compound & symmetry & system & experiment & functional & result \\
\hline
theta-TaN & P-6m2 & (11-20) surface, 5.9 Å film & TaN (phase not stated): work function 4.3 eV (film, approximate, gate metal) & WC & E_vac − E_F 4.13 eV \\
rock-salt SnSe & Fm-3m & Ga substituting for Sn, 1 in 16 & - & PET-MAD-S 1.6 (machine-learned potential) & substitution energy E_sub 0.22 eV \\
GaAlNAs & No. 26 & O substituting for N (O_N), 12.5% O doping & - & revTPSS & N(E) within ~0.4 eV of E_F 0.090 states/eV per atom \\
HAlSe2 & Pnma & neutral Se vacancy (3-fold site), 32-atom cell, from the pure elements & - & SevenNet-0+D3(BJ) (machine-learned potential) & E_f 1.58 eV \\